Calculated properties

crystal, space group, system, theory, "resistivity times mean free path, ρλ (along c) [10⁻¹⁶ Ω m²]"
PtCu, P-6m2, -, r²SCAN, 13.66
hexagonal WC, "P-6m2, hexagonal", -, GGA-PBE, 28.53
ordered Hf0.5Zr0.5C, "P4/mmm, tetragonal", in the unit cell of HfTaC2, r²SCAN, 30.34
CaSn2Sb2, "P-3m1, trigonal", in the unit cell of CaZn2Sb2, GGA-PBEsol, 12.79
B2 CoAl, "Pm-3m, cubic", -, GGA-PBEsol, 17.27
AlB2-type HfB2, P6/mmm, at 7.5 GPa, GGA-PBE, 22.57
α-Ti, P63/mmc, at 12 GPa, GGA-PBEsol, 8.815
LaRh2B2C, "I4/mmm, tetragonal", in the unit cell of LaNi2B2C, r²SCAN, 14.82
HfWMoC2, "R3m, rhombohedral", -, GGA-PBEsol, 8.670
BaIn4, I4/mmm, -, GGA-PBEsol, 52.95
Sc2Si, P63/mmc, -, GGA-PBEsol, 5.608
TiCoCu2, "P4mm, tetragonal", -, r²SCAN, 52.07